DFT results

- B₂CrZr₂ [P4/mbm, tetragonal]: r²SCAN site magnetic moment (max.) 2.18 Bohr magnetons, net magnetization 0.00 T, absolute spin polarisation at the Fermi level 0.00 %, energy by which FM order is favored over the best competing order -62.3 meV per magnetic atom
- Ca₂Ge₅La₃ [Cmcm, orthorhombic]: r²SCAN site magnetic moment (max.) 0.09 Bohr magnetons, net magnetization 0.00 T, absolute spin polarisation at the Fermi level 0.00 %, energy by which FM order is favored over the best competing order -8 meV per magnetic atom
- BaNi2SiO6 [P21/m]: r2SCAN+U (remark: the magnetic order is undecided) site magnetic moment (max.) 1.63 Bohr magnetons, net magnetization 0.09 T, energy by which FM order is favored over the best competing order -46 meV per magnetic atom
- CuNiO₂ [C2/m, monoclinic]: r2SCAN+U site magnetic moment (max.) 1.64 Bohr magnetons, net magnetization 0.00 T, energy by which FM order is favored over the best competing order -109.9 meV per magnetic atom
- FeI₅Tl₃ [Pma2, orthorhombic]: r2SCAN+U+rVV10 site magnetic moment (max.) 3.56 Bohr magnetons, net magnetization 0.00 T, energy by which FM order is favored over the best competing order -7 meV per magnetic atom
- CoGaS₅Ta [P3m1, trigonal]: HSE06+D3 (remark: the magnetic order is undecided) site magnetic moment (max.) 0.36 Bohr magnetons, net magnetization 0.07 T, energy by which FM order is favored over the best competing order 1 meV per magnetic atom
- Ga₂Li₂Mn₃Te₈ [P-4, tetragonal]: r²SCAN site magnetic moment (max.) 4.24 Bohr magnetons, net magnetization 0.33 T, absolute spin polarisation at the Fermi level 100 %, energy by which FM order is favored over the best competing order 8 meV per magnetic atom
- Ca₃IrO₅ [Pmma, orthorhombic]: r²SCAN (remark: the magnetic order is undecided) site magnetic moment (max.) 0.47 Bohr magnetons, net magnetization 0.00 T, absolute spin polarisation at the Fermi level 8 %, energy by which FM order is favored over the best competing order 0.0 meV per magnetic atom
- Fe3VS4 [Cc]: r2SCAN+rVV10 site magnetic moment (max.) 3.24 Bohr magnetons, net magnetization 0.00 T
- CoGe₂Mn [P2₁/m, monoclinic]: r²SCAN (remark: the magnetic order is undecided) site magnetic moment (max.) 3.77 Bohr magnetons, net magnetization 0.00 T, absolute spin polarisation at the Fermi level 0.00 %, energy by which FM order is favored over the best competing order -4 meV per magnetic atom
- GaLaMo [Pmmn, orthorhombic]: r²SCAN site magnetic moment (max.) 0.13 Bohr magnetons, net magnetization 0.01 T, absolute spin polarisation at the Fermi level 21 %
- CrO₆Sc₂Zn [C2/c, monoclinic]: r2SCAN+U (remark: the magnetic order is undecided) site magnetic moment (max.) 1.68 Bohr magnetons, net magnetization 0.18 T, energy by which FM order is favored over the best competing order 0.0 meV per magnetic atom
- Nb₂O₅V [P2₁/c, monoclinic]: r2SCAN+U site magnetic moment (max.) 1.85 Bohr magnetons, absolute spin polarisation at the Fermi level 0.00 %, energy by which FM order is favored over the best competing order -105.4 meV per magnetic atom
- CoF₄Sn [P2/c, monoclinic]: r2SCAN+U+rVV10 site magnetic moment (max.) 2.64 Bohr magnetons, net magnetization 0.00 T, energy by which FM order is favored over the best competing order -7 meV per magnetic atom
- Mn₂TaTi [Fm-3m, cubic]: r²SCAN site magnetic moment (max.) 0.72 Bohr magnetons, net magnetization 0.13 T, absolute spin polarisation at the Fermi level 53 %
- As₂MgMn₂O₂Sr₂ [I4/mmm, tetragonal]: r²SCAN site magnetic moment (max.) 3.90 Bohr magnetons, net magnetization 0.00 T, energy by which FM order is favored over the best competing order -506 meV per magnetic atom
- CuIn2GeO6 [C2/m]: r²SCAN site magnetic moment (max.) 0.66 Bohr magnetons, net magnetization 0.00 T, energy by which FM order is favored over the best competing order -8 meV per magnetic atom
- CuIr₂O₅ [Pmma, orthorhombic]: r²SCAN site magnetic moment (max.) 0.38 Bohr magnetons, net magnetization 0.02 T, absolute spin polarisation at the Fermi level 14 %
- MoO₃Y [Pnma, orthorhombic]: HSE06 site magnetic moment (max.) 1.57 Bohr magnetons, net magnetization 0.00 T, energy by which FM order is favored over the best competing order -123 meV per magnetic atom
- AuCoCuSe₃ [P2₁/c, monoclinic]: r2SCAN+rVV10 (remark: the magnetic order is undecided) site magnetic moment (max.) 1.09 Bohr magnetons, net magnetization 0.09 T, absolute spin polarisation at the Fermi level 49 %, energy by which FM order is favored over the best competing order 0.0 meV per magnetic atom
- Mo₆NiTe₆ [C2/m, monoclinic]: r2SCAN+rVV10 site magnetic moment (max.) 1.04 Bohr magnetons, net magnetization 0.00 T, absolute spin polarisation at the Fermi level 0.00 %, energy by which FM order is favored over the best competing order -16 meV per magnetic atom
- AuMgTi₂ [I4/mmm, tetragonal]: r²SCAN site magnetic moment (max.) 0.94 Bohr magnetons, net magnetization 0.00 T, absolute spin polarisation at the Fermi level 0.00 %, energy by which FM order is favored over the best competing order -5 meV per magnetic atom
- Al₅Co₂Cu₆Se₁₂ [P-4m2, tetragonal]: PBEsol (remark: the magnetic order is undecided) site magnetic moment (max.) 0.79 Bohr magnetons, net magnetization 0.04 T, absolute spin polarisation at the Fermi level 49 %, energy by which FM order is favored over the best competing order 0.0 meV per magnetic atom
- AgFeMnO₄ [P2/c, monoclinic]: r2SCAN+U site magnetic moment (max.) 3.96 Bohr magnetons, net magnetization 0.00 T, energy by which FM order is favored over the best competing order -24.2 meV per magnetic atom